With r2SCAN+rVV10, we obtain for wurtzite GaN with Sc on 41.7% of the cation sites ((0001) film at 0% biaxial strain, one quasi-random Ga28Sc20N48 cell) (remark: not checked against measurements) a stiffened longitudinal acoustic velocity along c of 6.90 km s⁻¹.